DFT results

## antipolar orthorhombic (Pbca) Hf$_{0.5}$Zr$_{0.5}$O$_2$ doped with 6.25 cat.% Al, charge-compensated by oxygen vacancies on 1.56% of the O sites, epitaxially strained to the (001) plane of the polar phase at +1% biaxial strain, in its own lowest-energy orientation, single Hf$_{15}$Zr$_{15}$Al$_2$O$_{63}$ SQS
r²SCAN+rVV10 results
remark: not checked against measurements
calculated band gap (counting any defect levels): 4.15 eV

## polar orthorhombic (Pca21) HfO2 with Ca on 3.12% of the cation sites and W on 3.12% of the cation sites, stress-free, one quasi-random Hf30CaWO64 cell
HSE06 results
remark: not checked against measurements
calculated band gap (counting any defect levels): 4.01 eV

## layered hexagonal (held flat) AlN with Ca on 8.33% of the cation sites and Zr on 8.33% of the cation sites, clamped to the wurtzite phase's (0001) plane at +1% biaxial strain, one quasi-random Al40Ca4Zr4N48 cell
PBEsol results
remark: the same calculation in HSE06 missed its lab check
calculated band gap (counting any defect levels): 1.50 eV

## Sn-doped tetragonal Hf$_{0.5}$Zr$_{0.5}$O$_2$ (P42/nmc) with 6.25% of the cation sites substituted, epitaxially strained to the (111) plane of the polar phase at -2% biaxial strain, in its own lowest-energy orientation, single Hf$_{15}$Zr$_{15}$Sn$_2$O$_{64}$ SQS
LDA results
remark: not checked against measurements; the tetragonal cell is distorted, and is tetragonal only on average
calculated band gap (counting any defect levels): 3.77 eV

## polar orthorhombic (Pca21) ZrO2 with Zn on 3.12% of the cation sites and compensating vacancies on 1.56% of the O sites, clamped to the polar phase's (111) plane at 0% biaxial strain, in its own lowest orientation, one quasi-random Zr31ZnO63 cell
r2SCAN results
remark: not checked against measurements
calculated band gap (counting any defect levels): 3.93 eV

## layered hexagonal (held flat) AlN with As on 4.17% of the anion sites, stress-free, Al48N46As2 cell
HSE06 on r²SCAN+rVV10 geometries results
remark: this method missed its lab check
calculated band gap (counting any defect levels): 3.34 eV

## Zn-W codoped zincblende AlN with 12.5% and 4.17% of the cations replaced, respectively, zero stress, one Al$_{40}$Zn$_6$W$_2$N$_{48}$ special quasirandom structure (SQS)
r2SCAN results
remark: the same calculation in HSE06 missed its lab check
calculated band gap (counting any defect levels): 1.05 eV

## cubic rocksalt (B1) AlN with strontium and titanium substituting 4.17% and 4.17% of the cations, respectively, zero stress, one Al$_{44}$Sr$_2$Ti$_2$N$_{48}$ special quasirandom structure (SQS)
LDA results
remark: the same calculation in HSE06 missed its lab check
calculated band gap (counting any defect levels): 1.46 eV

## polar Pca2₁ phase of Hf$_{0.5}$Zr$_{0.5}$O$_2$ with 6.25 cat.% Y and H on 3.12% of anion sites, unstressed, one Hf$_{15}$Zr$_{15}$Y$_2$O$_{62}$H$_2$ SQS, +P to −P along the lowest unconstrained path located, 32 f.u. switched
HSE06 on r²SCAN+rVV10 geometries results
calculated band gap (at the transition state): 5.54 eV

## AP-stacked CdI$_2$-type ZnCl$_2$ bilayer in the AbC AcB registry, sites labeled bottom to top, uppercase for anions and lowercase for cations
rev-vdW-DF2 results
remark: not checked against measurements
calculated band gap: 4.26 eV

## wurtzite AlN with 8.33% Mg and 8.33% Zr on the cation sublattice, (0001) layer, 0% biaxial strain, one quasi-random Al$_{40}$Mg$_4$Zr$_4$N$_{48}$ structure, lowest polarization-inversion path found with no constraint on the path, 48 formula units
HSE06 on r²SCAN+rVV10 geometries results
calculated band gap (at the transition state): 3.33 eV

## perovskite-type BaZrO$_3$ in which tin replaces 4 of the zirconium atoms in 8 formula units, one SQS realization, zero-stress geometry, s.g. P42/mmc
DD-PBE0 on r²SCAN+rVV10 geometries results
remark: not checked against measurements
calculated band gap: 5.01 eV